DFT results

| compound | symmetry | functional | result |
|---|---|---|---|
| Fe2CuGa | I4/mmm | r2SCAN | n(Fe 3d) per atom summed over filled states 6.8; barycentre of the filled part of the Fe 3d band referenced to the Fermi energy -2.71 eV; n(Cu 3d) per atom summed over filled states 9.7; barycentre of the filled part of the Cu 3d band referenced to the Fermi energy -3.58 eV; n(Ga 4s) per atom summed over filled states 1.3; barycentre of the filled part of the Ga 4s band referenced to the Fermi energy -7.41 eV |
| Mn2RuGe | F-43m | r2SCAN | n(Mn 3d) per atom summed over filled states 5.7; barycentre of the filled part of the Mn 3d band referenced to the Fermi energy -3.08 eV; n(Ru 4d) per atom summed over filled states 7.6; barycentre of the filled part of the Ru 4d band referenced to the Fermi energy -2.84 eV; n(Ge 4s) per atom summed over filled states 1.4; barycentre of the filled part of the Ge 4s band referenced to the Fermi energy -10.13 eV |
| Sc5Sn3As | P63/mcm | r2SCAN | n(As 4s) per atom summed over filled states 1.6; barycentre of the filled part of the As 4s band referenced to the Fermi energy -11.46 eV; n(As 4p) per atom summed over filled states 3.8; barycentre of the filled part of the As 4p band referenced to the Fermi energy -3.41 eV |
| cobalt chromite spinel | - | r²SCAN+U | n(Co 3d) per atom summed over filled states 7.2; barycentre of the filled part of the Co 3d band referenced to the valence band edge Ev -2.83 eV; n(Cr 3d) per atom summed over filled states 4.1; barycentre of the filled part of the Cr 3d band referenced to the valence band edge Ev -2.20 eV; n(O 2p) per atom summed over filled states 5.1; barycentre of the filled part of the O 2p band referenced to the valence band edge Ev -3.85 eV |
| LaMn2O5 | Pbam | r²SCAN+U | n(La 5d) per atom summed over filled states 1.1; barycentre of the filled part of the La 5d band referenced to the valence band edge Ev -3.12 eV; n(La 4f) per atom summed over filled states 0.2; barycentre of the filled part of the La 4f band referenced to the valence band edge Ev -2.12 eV; n(Mn 3d) per atom summed over filled states 4.8; barycentre of the filled part of the Mn 3d band referenced to the valence band edge Ev -3.50 eV |
| NbRhAs2 | Pnma | r2SCAN | n(As 4p) per atom summed over filled states 3.4; barycentre of the filled part of the As 4p band referenced to the Fermi energy -4.17 eV |
| ScPTe | Pmm2 | r²SCAN+rVV10 | n(Te 5p) per atom summed over filled states 4.5; barycentre of the filled part of the Te 5p band referenced to the Fermi energy -2.11 eV |
| YRh3Si2 | Imma | r2SCAN | n(Y 4d) per atom summed over filled states 1.9; barycentre of the filled part of the Y 4d band referenced to the Fermi energy -2.86 eV; n(Rh 4d) per atom summed over filled states 8.4; barycentre of the filled part of the Rh 4d band referenced to the Fermi energy -3.13 eV; n(Si 3p) per atom summed over filled states 2.7; barycentre of the filled part of the Si 3p band referenced to the Fermi energy -4.34 eV |
| AuRhF6 | C2/m | r²SCAN+rVV10 | n(Au 5d) per atom summed over filled states 9.0; barycentre of the filled part of the Au 5d band referenced to the valence band edge Ev -2.65 eV; n(Rh 4d) per atom summed over filled states 6.8; barycentre of the filled part of the Rh 4d band referenced to the valence band edge Ev -2.58 eV; n(F 2p) per atom summed over filled states 5.5; barycentre of the filled part of the F 2p band referenced to the valence band edge Ev -4.18 eV |
| SrLaTcN4 | P21/m | r2SCAN | n(N 2p) per atom summed over filled states 4.0; barycentre of the filled part of the N 2p band referenced to the valence band edge Ev -1.88 eV |
| CuZnP | C2 | r2SCAN | n(Cu 3d) per atom summed over filled states 9.8; barycentre of the filled part of the Cu 3d band referenced to the Fermi energy -3.46 eV; n(Zn 3d) per atom summed over filled states 10; barycentre of the filled part of the Zn 3d band referenced to the Fermi energy -8.13 eV; n(P 3p) per atom summed over filled states 4.6; barycentre of the filled part of the P 3p band referenced to the Fermi energy -4.33 eV |
| ScHf2Sb | Cmcm | r2SCAN | n(Sb 5p) per atom summed over filled states 3.9; barycentre of the filled part of the Sb 5p band referenced to the Fermi energy -3.43 eV |
| LiCuO | I4/mmm | r2SCAN | n(Cu 3d) per atom summed over filled states 9.6; barycentre of the filled part of the Cu 3d band referenced to the valence band edge Ev -2.05 eV; n(O 2p) per atom summed over filled states 5.3; barycentre of the filled part of the O 2p band referenced to the valence band edge Ev -4.49 eV |
| La3BiS6 | R-3 | r²SCAN+rVV10 | n(S 3p) per atom summed over filled states 4.8; barycentre of the filled part of the S 3p band referenced to the valence band edge Ev -1.81 eV |
| Ba2Au5Al5 | Amm2 | r2SCAN | n(Ba 5p) per atom summed over filled states 6.0; barycentre of the filled part of the Ba 5p band referenced to the Fermi energy -13.88 eV; n(Au 5d) per atom summed over filled states 9.6; barycentre of the filled part of the Au 5d band referenced to the Fermi energy -5.24 eV; n(Al 3p) per atom summed over filled states 2.6; barycentre of the filled part of the Al 3p band referenced to the Fermi energy -3.59 eV |
| Y6PdSb2 | P-62m | r²SCAN+rVV10 | n(Y 4d) per atom summed over filled states 2.1; barycentre of the filled part of the Y 4d band referenced to the Fermi energy -1.84 eV; n(Pd 4d) per atom summed over filled states 9.2; barycentre of the filled part of the Pd 4d band referenced to the Fermi energy -3.58 eV; n(Sb 5s) per atom summed over filled states 1.5; barycentre of the filled part of the Sb 5s band referenced to the Fermi energy -9.94 eV |
| RbInSn2Cl6 | C2/c | r²SCAN+rVV10 | n(Rb 4p) per atom summed over filled states 6.0; barycentre of the filled part of the Rb 4p band referenced to the valence band edge Ev -9.80 eV; n(In 5s) per atom summed over filled states 1.8; barycentre of the filled part of the In 5s band referenced to the valence band edge Ev -2.18 eV; n(In 5p) per atom summed over filled states 0.9; n(Sn 5s) per atom summed over filled states 1.8 |
| CsNiPaSe3 | P21/m | r²SCAN+rVV10 | n(Cs 5p) per atom summed over filled states 6.0; barycentre of the filled part of the Cs 5p band referenced to the Fermi energy -9.61 eV; n(Ni 3d) per atom summed over filled states 8.8; barycentre of the filled part of the Ni 3d band referenced to the Fermi energy -1.58 eV; n(Pa 6d) per atom summed over filled states 2.9; n(Pa 5f) per atom summed over filled states 1.7 |
| Ba2Au2In | C2/c | r2SCAN | n(In 5p) per atom summed over filled states 2.9; barycentre of the filled part of the In 5p band referenced to the Fermi energy -1.83 eV |
| HfTi6Bi | Amm2 | r2SCAN | n(Hf 5d) per atom summed over filled states 3.2; barycentre of the filled part of the Hf 5d band referenced to the Fermi energy -1.39 eV; n(Ti 3d) per atom summed over filled states 2.9; barycentre of the filled part of the Ti 3d band referenced to the Fermi energy -1.11 eV; n(Bi 6s) per atom summed over filled states 1.6; barycentre of the filled part of the Bi 6s band referenced to the Fermi energy -11.91 eV |
| CoRuSb6 | C2/m | r2SCAN | n(Co 3d) per atom summed over filled states 8.1; barycentre of the filled part of the Co 3d band referenced to the Fermi energy -1.33 eV; n(Ru 4d) per atom summed over filled states 7.7; barycentre of the filled part of the Ru 4d band referenced to the Fermi energy -1.80 eV; n(Sb 5s) per atom summed over filled states 1.7; barycentre of the filled part of the Sb 5s band referenced to the Fermi energy -8.96 eV |
| V4Zn2CN | P-3m1 | r2SCAN | n(V 3d) per atom summed over filled states 3.9; barycentre of the filled part of the V 3d band referenced to the Fermi energy -2.46 eV; n(Zn 3d) per atom summed over filled states 9.9; barycentre of the filled part of the Zn 3d band referenced to the Fermi energy -7.11 eV; n(C 2p) per atom summed over filled states 3.3; barycentre of the filled part of the C 2p band referenced to the Fermi energy -4.64 eV |
| Ru2VGe | Fm-3m | r2SCAN | n(Ru 4d) per atom summed over filled states 7.5; barycentre of the filled part of the Ru 4d band referenced to the Fermi energy -3.35 eV; n(V 3d) per atom summed over filled states 3.8; barycentre of the filled part of the V 3d band referenced to the Fermi energy -2.59 eV; n(Ge 4s) per atom summed over filled states 1.3; barycentre of the filled part of the Ge 4s band referenced to the Fermi energy -10.41 eV |
| ZrCoNiAl | F-43m | r2SCAN | n(Zr 4d) per atom summed over filled states 3.3; barycentre of the filled part of the Zr 4d band referenced to the Fermi energy -2.75 eV; n(Co 3d) per atom summed over filled states 7.8; barycentre of the filled part of the Co 3d band referenced to the Fermi energy -2.29 eV; n(Ni 3d) per atom summed over filled states 8.8; barycentre of the filled part of the Ni 3d band referenced to the Fermi energy -2.59 eV |